DFT results

r2SCAN ΔSCF gives substitutional Ir in alpha-germanium (at the measured lattice, charge +1, atom: Ir with 4 Ge at 2.38 Å, part of the defect) (remark: such values missed their lab check, which had only other elements; the reference defect: the ground state's spin is unsure; one k-point can split like atoms by about 0.3 eV; the frozen core may make Ir's shifts too large) an initial-state term of ΔE$_{B}$(Ir 4f) (reference: Ir on the Ge site, defect charge -1) of 0.79 eV.